formula	space group	theory	remark	result
Ba3Sr3SSe3Te2	Cm	vdW-DF-C09	-	reciprocal of the direction-averaged inverse hole effective mass 0.445 m0
Te3SeO8	Ama2	HSE06+D3(BJ)	doubtful	reciprocal of the direction-averaged inverse hole effective mass 1.231 m0
ordered Ba0.5Sr0.5In2O4	P-31m	r2SCAN meta-GGA	doubtful	reciprocal of the direction-averaged inverse hole effective mass 3.211 m0
barium gallate	Ama2	AK13	-	reciprocal of the direction-averaged inverse hole effective mass 1.799 m0
Cd2Sn2AsP2Sb	C2	r2SCAN meta-GGA	doubtful: the gap is so narrow that the bands may be inverted	reciprocal of the direction-averaged inverse hole effective mass 0.063 m0
Ag3VS2Te2	Cmm2	GGA-PBEsol	-	reciprocal of the direction-averaged inverse hole effective mass 0.438 m0; G_VRH 11.36 GPa; E_Hill 29.99 GPa; Voigt-Reuss-Hill Poisson ratio ν_VRH 0.319; longitudinal sound velocity vl (polycrystalline) 2.863 km/s
Tl3CO3F	P6_3/m	GGA-PBEsol	-	reciprocal of the direction-averaged inverse hole effective mass 1.913 m0; G_VRH 6.65 GPa; E_Hill 18.25 GPa; elastic stiffness constant C11 50.76 GPa; elastic stiffness constant C12 17.89 GPa; elastic stiffness constant C13 12.67 GPa
ordered CdAl0.5In1.5O4	R-3m	r2SCAN meta-GGA	doubtful	reciprocal of the direction-averaged inverse hole effective mass 1.484 m0
Zn3TeN4	I-42m	r2SCAN+D3(BJ)+SOC	-	reciprocal of the direction-averaged inverse hole effective mass 0.330 m0
SrAuSi2P3	P21/m	HISS	-	reciprocal of the direction-averaged inverse hole effective mass 0.372 m0; G_VRH 19.61 GPa; E_Hill 51.58 GPa; largest normal-mode wavenumber at the simulation cell's Brillouin-zone center 546.0 1/cm; Voigt-Reuss-Hill Poisson ratio ν_VRH 0.315; longitudinal sound velocity vl (polycrystalline) 3.967 km/s
Mg2SnGeP4	I-4	r2SCAN+rVV10	-	reciprocal of the direction-averaged inverse hole effective mass 0.332 m0
MgLi2SiSe4	I-42m	HISS+SOC	doubtful	reciprocal of the direction-averaged inverse hole effective mass 1.103 m0
Bi3ScS3Te3	Pm	rVV10	doubtful	reciprocal of the direction-averaged inverse hole effective mass 0.245 m0
HfPtO4	I4_1md	mBJ	-	reciprocal of the direction-averaged inverse hole effective mass 2.122 m0
ThSe2Cl2	C2/m	optB86b-vdW	doubtful	reciprocal of the direction-averaged inverse hole effective mass 1.166 m0
GaAlSe3	R32	rMGGAC	-	reciprocal of the direction-averaged inverse hole effective mass 0.542 m0
MgIn2SnS4	I-42m	AK13	-	reciprocal of the direction-averaged inverse hole effective mass 0.705 m0
LaYAg2Te4	P21	GGA-PBEsol	-	reciprocal of the direction-averaged inverse hole effective mass 0.362 m0; G_VRH 19.32 GPa; E_Hill 50.45 GPa; largest normal-mode wavenumber at the simulation cell's Brillouin-zone center 181.5 1/cm; mixing energy relative to YAgTe2 and LaAgTe2 in the P212121 structure 3.674 meV per atom; Voigt-Reuss-Hill Poisson ratio ν_VRH 0.305
rubidium pentafluoroantimonate(III)	Cmcm	BEEF-vdW	doubtful	reciprocal of the direction-averaged inverse hole effective mass 7.987 m0
Au2HgSiS2Se2	C2	rev-vdW-DF2	doubtful	reciprocal of the direction-averaged inverse hole effective mass 0.907 m0
Zn3Ta2O8	Cmce	GGA-PBEsol	doubtful	reciprocal of the direction-averaged inverse hole effective mass 2.578 m0
calcium magnesium silicide	F-43m	PBEsol+D3(BJ)	-	reciprocal of the direction-averaged inverse hole effective mass 0.965 m0
SnSi2Ge2O9	C2	HSE06 hybrid DFT	doubtful	reciprocal of the direction-averaged inverse hole effective mass 3.162 m0
K2Pd3Te4	Fmmm	r2SCAN+rVV10+SOC	doubtful: the gap is so narrow that the bands may be inverted	reciprocal of the direction-averaged inverse hole effective mass 0.552 m0
AgRhS2	R-3m	TASK	-	reciprocal of the direction-averaged inverse hole effective mass 0.819 m0
Zn3STe2	Cmc21	r2SCAN+D3(BJ)	-	reciprocal of the direction-averaged inverse hole effective mass 0.392 m0
Fr2NaScBr2Cl4	I4/mmm	r2SCAN+SOC	-	reciprocal of the direction-averaged inverse hole effective mass 1.606 m0
C3ClN	P21/m	rVV10	doubtful	reciprocal of the direction-averaged inverse hole effective mass 1.442 m0
Ti3Pt3GeSi2	Imm2	HSE12s	-	reciprocal of the direction-averaged inverse hole effective mass 0.612 m0; G_VRH 80.11 GPa; E_Hill 210.2 GPa; Voigt-Reuss-Hill Poisson ratio ν_VRH 0.312; longitudinal sound velocity vl (polycrystalline) 5.579 km/s; polycrystalline transverse sound velocity 2.918 km/s
CuAlSSe	Cc	WC	-	reciprocal of the direction-averaged inverse hole effective mass 0.458 m0
MgCuAgSiSe4	I-4	r2SCAN+SOC	-	reciprocal of the direction-averaged inverse hole effective mass 0.401 m0
ScGe2SbSe2S3	Cm	HSE12+SOC	doubtful	reciprocal of the direction-averaged inverse hole effective mass 0.199 m0